* Nb$_{6}$FeSn (Pm$\bar{3}$), Ti replacing Nb, 1/24 substitution: PBEsol (remark: doubtful) substitution energy E$_{sub}$ -0.35 eV
* Pd$_{2}$Au$_{3}$In$_{3}$ (P31m), neutral antisite Pd on the In sublattice, relative to the pure elements, supercell of 24 atoms: PET-OMat-S (machine-learned potential) defect formation energy 0.48 eV
* BaO$_{6}$Cl$_{2}$ (Fdd2): HSE06 calculated direct gap E$_{g}$,dir 7.394 eV
* Ta$_{4}$Mo$_{2}$RuCo (R$\bar{3}$m), neutral antisite Mo on the Ta sublattice (next to 3 Co, 4 Mo and 1 Ru), relative to the pure elements, supercell of 32 atoms: HSE06 (remark: doubtful: it includes the strain energy of another functional's geometry) defect formation energy 0.79 eV
* GeBi$_{2}$Se$_{4}$ (R3m): LDA cell volume per atom 25.5 Å³/atom
* La2RhNiB2N2 (P-4m2), neutral Ni vacancy, 32-atom cell: r2SCAN N(E) within ~0.4 eV of E$_{F}$ 0.330 states/eV per atom
* Sr$_{2}$Mg$_{2}$GaSn (P2$_{1}$/m): r2SCAN-L (remark: doubtful: it includes the strain energy of another functional's geometry) E$_{form}$ -0.49 eV/atom
* TaNb$_{2}$Mo$_{5}$ (Fmmm): vdW-DF-cx calculated E$_{gap}$ 0.00 eV
* Pd$_{2}$In$_{3}$ (P$\bar{3}$m1), Be replacing Pd, 1/18 substitution: mBEEF N(E) within ~0.4 eV of E$_{F}$ 0.241 states/eV per atom
* Ba$_{4}$Sr$_{4}$Ca$_{5}$ (101) surface (I4/m), thickness t = 5.5 Å: PET-OMat-S (machine-learned potential) surface formation energy 0.34 J m⁻²
* In8P2SnAs5 (P2), far pair: LDA calculated E$_{LUMO}$ − E$_{HOMO}$ 0.000 eV
* MoRuIr6Co4 (P-1): SevenNet-0 (machine-learned potential) E$_{form}$ 0.00 eV/atom